Computed values

Cd2ScZn (space group F-43m) by PBEsol → mean atomic volume 18.6 A^3/atom
TiPtCu4 (space group F-43m) by EAM (force field) → mean atomic volume 12.8 A^3/atom
V4NiPd (space group #10) by SevenNet-0 (machine-learned potential) → mean atomic volume 13.5 A^3/atom
GaAlSb2 (space group P3m1) by WC → mean atomic volume 29.4 A^3/atom